First-principles data

aqueous cleavage of the B-N bond of B(OH)2-NHBH2 (a cluster model of boron nitride) by HF2⁻, extra explicit waters: 3, etchant: 1 M, mechanism: associative; r2SCAN-D4/SMD//B3LYP-D4 (remark: this method missed its lab check); overall free-energy barrier ΔG‡ (25 °C, largest climb from the reactants or any earlier minimum) 56.4 kJ/mol; log10 k (Eyring, per bond, k in s⁻¹, 25 °C, 1 M etchant) 2.9
aqueous oxidation of the Si-Si bond of Si(OSiH3)(SiH3)(OH)-SiH3 (a cluster model of silicon with oxygen) by H2O2, pathway other than the lowest located, oxidation via two or more elementary steps, 3 additional waters treated explicitly, 1 molar etchant; ωB97M-V/SMD//B3LYP-D4 (remark: this method missed its lab check); overall free-energy barrier ΔG‡ (25 °C, largest climb from the reactants or any earlier minimum) 105.7 kJ/mol
germanium Ge-Ge bond oxidation (aqueous, oxidizer HOCl, cluster model GeH₂(GeH₃)-GeH₃), concerted oxidation with 3 additional explicit waters, etchant concentration 1 mol L⁻¹; ωB97M-V/SMD//B3LYP-D4 (remark: this method missed its lab check; B3LYP-D4 and ωB97M-V disagree, so the saddle may be misplaced; ωB97M-V's barriers for Ge and SiGe are far above those from measured etch rates); overall free-energy barrier ΔG‡ (25 °C, largest climb from the reactants or any earlier minimum) 145.7 kJ/mol; log10 k (Eyring, per bond, k in s⁻¹, 25 °C, 1 M etchant) -12.7; log_10 of the second-order transition-state theory rate constant per bond in M⁻¹ s⁻¹ (25 °C, dilute limit) -12.7
aqueous cleavage of the Si-O bond of Si(OH)3-OCH3 (a cluster model of deposited SiO2) by HF, 3 additional explicit water molecules, 1 M etchant, associative pathway, not the lowest path found; ωB97M-V/C-PCM//B3LYP-D4 (remark: this method missed its lab check); overall free-energy barrier ΔG‡ (25 °C, largest climb from the reactants or any earlier minimum) 89.2 kJ/mol
HCl-mediated Y–O bond scission in the Y₂O₃ model cluster Y(OH)₂(H₂O)-OY(OH)₂(H₂O) in water, 3 extra explicit H2O, [preassociated etchant] = 1 M, via initial coordination of the entering group to the metal; ωB97M-V/SMD//B3LYP-D4 (remark: this method missed its lab check; the metal has fewer neighbors than in many solids, so may react far more easily than its film; the metal may hold too few waters; ωB97M-V's barriers on metals are below measured ones; forms with a further bridge, which can be much lower, were left out); overall free-energy barrier ΔG‡ (25 °C, largest climb from the reactants or any earlier minimum) 55.5 kJ/mol; log10 of the pseudo-first-order Eyring rate constant per bond in s⁻¹ at 25 °C and 1 mol/L preassociated etchant 3.1
aqueous-phase hydrolysis of the Si-O linkage by H₃O⁺ in the SiF₃-OSi(OH)F₂ cluster representing SiO₂, extra explicit waters: 3, etchant: 1 M, mechanism: associative; LC-ωPBE-D3(BJ)/SMD//B3LYP-D4 (remark: this method missed its lab check; probably too high, as the hydronium must stay beside the bond); overall free-energy barrier ΔG‡ (25 °C, largest climb from the reactants or any earlier minimum) 69.0 kJ/mol; log10 k (Eyring, per bond, k in s⁻¹, 25 °C, 1 M etchant) 0.7
aqueous cleavage of the Si-O bond of Si(CH3)-O at a corner of the cage Si4O6, whose other corners bear H (a cluster model of a low-k organosilicate) by water (helped by H3PO4), 3 additional explicit water molecules, 1 M etchant, associative pathway, not the lowest path found; r2SCAN-D4/SMD//B3LYP-D4 (remark: this method missed its lab check); overall free-energy barrier ΔG‡ (25 °C, largest climb from the reactants or any earlier minimum) 70.1 kJ/mol
Si–N bond rupture upon HCl attack on the silicon nitride model compound Si(NH₂)₃-NH₂ in aqueous media, 1 M pre-complexed etchant, +3 explicit H2O, associative route, alternative to the lowest route found; ωB97M-V/SMD//B3LYP-D4 (remark: this method missed its lab check; ωB97M-V's Si-N barriers are far below those from measured etch rates); overall free-energy barrier ΔG‡ (25 °C, largest climb from the reactants or any earlier minimum) 58.0 kJ/mol
H₃PO₄-mediated Si–N bond scission in the SiCN model cluster Si(NH₂)₃-NHCH₃ in water, 3 additional explicit water molecules, 1 M etchant, associative pathway, not the lowest path found; LC-ωPBE-D3(BJ)/SMD//B3LYP-D4 (remark: this method missed its lab check; ωB97M-V's Si-N barriers are far below those from measured etch rates); overall free-energy barrier ΔG‡ (25 °C, largest climb from the reactants or any earlier minimum) 47.4 kJ/mol
aqueous oxidation of the Si-Si bond of SiH2-SiH2 in the ring SiH2(SiH2)3 (a cluster model of amorphous silicon) by H2O2, concerted oxidation with 3 additional explicit waters, etchant concentration 1 mol L⁻¹; PBE0-D3(BJ)/SMD//B3LYP-D4 (remark: this method missed its lab check); overall free-energy barrier ΔG‡ (25 °C, largest climb from the reactants or any earlier minimum) 99.4 kJ/mol; log10 k (Eyring, per bond, k in s⁻¹, 25 °C, 1 M etchant) -4.6
aqueous cleavage of the Si-N bond of Si(NH2)3-N(SiH3)2 (a cluster model of silicon nitride) by water (helped by NH4⁺), 3 additional explicit water molecules, 1 M etchant, associative pathway, not the lowest path found; LC-ωPBE-D3(BJ)/SMD//B3LYP-D4 (remark: this method missed its lab check; ωB97M-V's Si-N barriers are far below those from measured etch rates); overall free-energy barrier ΔG‡ (25 °C, largest climb from the reactants or any earlier minimum) 92.3 kJ/mol
the aqueous cleavage of the Si-N bond of SiF3-NH2 (a cluster model of silicon nitride) by HF, 3 further explicit waters, etchant at 1 mol/L, associative path; DLPNO-CCSD(T)/CBS//B3LYP-D4 plus ωB97M-V/SMD solvation (remark: this method missed its lab check; ωB97M-V's Si-N barriers are far below those from measured etch rates); overall free-energy barrier ΔG‡ (25 °C, largest climb from the reactants or any earlier minimum) 78.0 kJ/mol; log10 k (Eyring, per bond, k in s⁻¹, 25 °C, 1 M etchant) -0.9
aqueous cleavage of the Ga-O bond of Ga(OH)2(H2O)-OIn(OH)2(H2O) (a cluster model of an oxide of In, Ga, Zn or Sn, such as IGZO or ITO) by H2O2 (keeping its O-O bond), 3 extra explicit H2O, [etchant] = 1 M, incoming ligand coordinates to the metal first; PBE0-D3(BJ)/SMD//B3LYP-D4 (remark: this method missed its lab check; the metal has fewer neighbors than in many solids, so may react far more easily than its film; the metal may hold too few waters; ωB97M-V's barriers on metals are below measured ones; forms with a further bridge, which can be much lower, were left out); overall free-energy barrier ΔG‡ (25 °C, largest climb from the reactants or any earlier minimum) 44.8 kJ/mol; log10 k (Eyring, per bond, k in s⁻¹, 25 °C, 1 M etchant) 4.9
aqueous-phase scission of the zirconium–oxygen bond in ZrF₃-OZr(OH)₃ (a molecular model for ZrO₂) by the F⁻ ion, 3 additional explicit waters, etchant concentration 1 mol L⁻¹, via initial coordination of the entering ligand to the metal, not the lowest route located; ωB97M-V/C-PCM//B3LYP-D4 (remark: this method missed its lab check; the metal has fewer neighbors than in many solids, so may react far more easily than its film; the metal may hold too few waters; ωB97M-V's barriers on metals are below measured ones; forms with a further bridge, which can be much lower, were left out); overall free-energy barrier ΔG‡ (25 °C, largest climb from the reactants or any earlier minimum) 81.3 kJ/mol
hydrolytic cleavage of the silicon–oxygen bond of the SiO₂ model compound SiF₃-OSiH₃ facilitated by aqueous NH₃, extra explicit waters: 3, etchant: 1 M, mechanism: associative; ωB97M-V/SMD//B3LYP-D4 (remark: this method missed its lab check); overall free-energy barrier ΔG‡ (25 °C, largest climb from the reactants or any earlier minimum) 59.7 kJ/mol; log10 k (Eyring, per bond, k in s⁻¹, 25 °C, 1 M etchant) 2.3
aqueous Si–N bond cleavage by HF and H₃O⁺ at a SiH-NH corner site of the Si₄(NH)₆ cage model of silicon nitride (other corners H-terminated), alternative to the most favorable pathway found, direct with no intermediate adduct, 3 additional explicit H₂O, 1 M preformed etchant complex; ωB97M-V/C-PCM//B3LYP-D4 (remark: this method missed its lab check; ωB97M-V's Si-N barriers are far below those from measured etch rates); overall free-energy barrier ΔG‡ (25 °C, largest climb from the reactants or any earlier minimum) 0.1 kJ/mol
aqueous oxidation of the Si-H bond of Si(OSiH3)2(SiH3)-H (a cluster model of silicon's native oxide) by HO2⁻, 3 extra explicit H2O, [etchant] = 1 M, multistep oxidation pathway; PBE0-D3(BJ)/SMD//B3LYP-D4 (remark: this method missed its lab check); overall free-energy barrier ΔG‡ (25 °C, largest climb from the reactants or any earlier minimum) 40.4 kJ/mol; log10 k (Eyring, per bond, k in s⁻¹, 25 °C, 1 M etchant) 5.7
Si–N bond-breaking step in wet etching of silicon nitride by aqueous HF (SiH-NH at one corner of a Si₄(NH)₆ cage cluster, H at the others), extra explicit waters: 3, etchant: 1 M, mechanism: associative; ωB97M-V/C-PCM//B3LYP-D4 (remark: this method missed its lab check; ωB97M-V's Si-N barriers are far below those from measured etch rates); overall free-energy barrier ΔG‡ (25 °C, largest climb from the reactants or any earlier minimum) 29.0 kJ/mol; log10 k (Eyring, per bond, k in s⁻¹, 25 °C, 1 M etchant) 7.7
aqueous oxidation of the Si-Si bond of SiH(SiH3)2-SiH3 (a cluster model of silicon) by peracetic acid with HF, 3 extra waters included explicitly, relative to the preassociated etchant at 1 M, single-step oxidation path; LC-ωPBE-D3(BJ)/SMD//B3LYP-D4 (remark: this method missed its lab check); overall free-energy barrier ΔG‡ (25 °C, largest climb from the reactants or any earlier minimum) 137.1 kJ/mol; log10 of the pseudo-first-order Eyring rate constant per bond in s⁻¹ at 25 °C and 1 mol/L preassociated etchant -11.2
the aqueous cleavage of the Si-N bond of Si(NH2)3-NHSiH3 (a cluster model of silicon nitride) by OH⁻ with N(CH3)4⁺, 3 further explicit waters, etchant at 1 mol/L, its parts already together, associative path; r2SCAN-D4/SMD//B3LYP-D4 (remark: this method missed its lab check; ωB97M-V's Si-N barriers are far below those from measured etch rates); overall free-energy barrier ΔG‡ (25 °C, largest climb from the reactants or any earlier minimum) 69.3 kJ/mol; log10 of the pseudo-first-order Eyring rate constant per bond in s⁻¹ at 25 °C and 1 mol/L preassociated etchant 0.6
silicon nitride wet-etch step in which water, aided by NH₃, cleaves the Si-N bond of the model cluster Si(NH₂)₃-N(SiH₃)₂ in aqueous solution, extra explicit waters: 3, etchant: 1 M, mechanism: associative; r2SCAN-D4/SMD//B3LYP-D4 (remark: this method missed its lab check; ωB97M-V's Si-N barriers are far below those from measured etch rates); overall free-energy barrier ΔG‡ (25 °C, largest climb from the reactants or any earlier minimum) 58.8 kJ/mol; log10 k (Eyring, per bond, k in s⁻¹, 25 °C, 1 M etchant) 2.5
the aqueous oxidation of the Si-Ge bond of Si(GeH3)2F-GeH3 (a cluster model of SiGe) by peracetic acid, 3 further explicit waters, etchant at 1 mol/L, multistep oxidation; ωB97M-V/C-PCM//B3LYP-D4 (remark: this method missed its lab check; ωB97M-V's barriers for Ge and SiGe are far above those from measured etch rates); overall free-energy barrier ΔG‡ (25 °C, largest climb from the reactants or any earlier minimum) 91.2 kJ/mol; log10 k (Eyring, per bond, k in s⁻¹, 25 °C, 1 M etchant) -3.2
Ge–H bond cleavage by F⁻ in the germanium cluster model Ge(GeH₃)₂F–H in aqueous solution, extra explicit waters: 3, etchant: 1 M, mechanism: associative; LC-ωPBE-D3(BJ)/SMD//B3LYP-D4 (remark: this method missed its lab check; ωB97M-V's barriers for Ge and SiGe are far above those from measured etch rates); overall free-energy barrier ΔG‡ (25 °C, largest climb from the reactants or any earlier minimum) 167.6 kJ/mol; log10 k (Eyring, per bond, k in s⁻¹, 25 °C, 1 M etchant) -16.6
aqueous cleavage of the Si-O bond of Si(CH2NH2)(OH)2-OSiH3 (a cluster model of a low-k film or a silane's monolayer) by HF with H3O⁺, microsolvated by 3 additional H2O, c(preassociated etchant) = 1 mol/L, associative path; PBE0-D3(BJ)/SMD//B3LYP-D4 (remark: this method missed its lab check); overall free-energy barrier ΔG‡ (25 °C, largest climb from the reactants or any earlier minimum) 29.4 kJ/mol; log10 of the pseudo-first-order Eyring rate constant per bond in s⁻¹ at 25 °C and 1 mol/L preassociated etchant 7.6